Calculated properties

Within DFT (LDA), a neutral C interstitial in NiGe2 (space group Fm-3m) (24-atom cell, Ni-rich) (remark: doubtful: it includes the strain energy of another functional's geometry) is found to have a formation energy of 3.65 eV.